WSnS₂Se₂ in P3̄m1, trigonal by rVV10 => lowest optical phonon at the zone centre (negative if imaginary) 27.08 cm⁻¹